{"compound": "Mo-substituted ZnO (P63mc, Zn-site dopant fraction 1.39%, dopant density 5.9×10²⁰ cm⁻³)", "system": "ordered doping, neutral 3m-symmetry centers, lattice parameters constrained to undoped r2SCAN values, excluding spin-orbit coupling", "method": "TASK on r2SCAN geometries", "remark": "not checked against measurements", "theoretical mean energy of the majority-spin Mo d level in the gap (above the valence band edge) [eV]": 1.00, "theoretical bottom of the majority-spin Mo d level in the gap (above the valence band edge) [eV]": 1.00, "theoretical top of the majority-spin Mo d level in the gap (above the valence band edge) [eV]": 1.01, "filling of the majority-spin Mo d level in the gap [%]": 100, "share on Mo of the majority-spin Mo d level in the gap [%]": 70}